Calculated properties

formula & case & theory & remark & q_B(reacting Ru, TS) from Bader charge analysis [e] & q_B(reacting C, TS) from Bader charge analysis [e] & q_B(reacting O, TS) from Bader charge analysis [e] \\
\hline
clean Ru(0001) surface & reaction C2H5O* → C2H5* + O* at a full inhibitor layer of ethanol (bound by EtOH → C2H5O* + ½ H2; 5.7 per nm²), 1.57 nm² cell & r2SCAN+rVV10 & the reference surface relaxed to a lower form & 0.20 & 0.03 & -0.90 \\